Computed values

When the (N_O–H_i) defect complex in ferroelectric orthorhombic HfO2 (charge -1, spin 1/2, on the O site with 3 Hf at a mean 2.10 Å, about C1 symmetry, nucleus: Hf with 7 O at 2.06 to 2.22 Å, 3.54 Å from the atom with the most spin) is calculated with HSE06 (remark: hardly checked against measurements for such a metal; this charge is never the stable one; the electron may be partly the host's own; the orbital term is left out, and may be large; the isotropic part lacks core polarization), the ¹⁷⁷Hf A-tensor eigenvalue of smallest magnitude is 28.7 MHz, the intermediate-magnitude principal value of the ¹⁷⁷Hf hyperfine tensor is 31.1 MHz and the ¹⁷⁷Hf principal hyperfine coupling constant (largest in magnitude) is 31.9 MHz.